Crystal	Symmetry	Case	Method	Remark	Result
monoclinic ordered SnS₀.₅Se₀.₅	P2₁/c, #14	-	HSE	doubtful: it includes the strain energy of another functional's geometry	energy relative to the Pmn21 order -0.901 meV/atom
rhombohedral ordered Al₀.₅In₀.₅P₀.₅As₀.₅	R3m, #160	ε_biax = +1.6% in the (112̄0) plane	PET-OMat-S (machine-learned potential)	-	volume 25.5 Å³ per atom
Al4Se3S	P3m1	-	HSE06@PBE	-	computed smallest direct gap 3.056 eV
1T-HfSe₂	-	(0001)-plane biaxial strain: +1.6%, cell clamped out of plane	optB88-vdW	without LO-TO splitting	highest zone-center phonon frequency 211 cm⁻¹
trigonal ZrSiCSn	P3m1, #156	same cell size and shape as GeSiCSn	rev-vdW-DF2	-	mean distance to the nearest neighbour 2.224 Å; mean distance from the Zr site to its first shell of neighbours 3.035 Å
trigonal GaIn₅N₆	P31m, #157	-	GFN1-xTB (tight binding)	-	shear modulus (Hill average) 31.82 GPa; Young's modulus (Hill average) 84.31 GPa; elastic constant C11 126.2 GPa; elastic constant C12 58.64 GPa; elastic constant C13 52.58 GPa; elastic constant C33 142.8 GPa
VOBr	-	sheet	HSE	doubtful: this k-mesh is coarse for a metal	electron affinity 4.47 eV
YGaAl2N4	P3m1	-2% uniaxial strain along [0001]	PET-OMat-S+D3(BJ) (machine-learned potential)	-	energy relative to the unstrained cell 3.764 meV/atom; uniaxial stress, positive in tension -4.575 GPa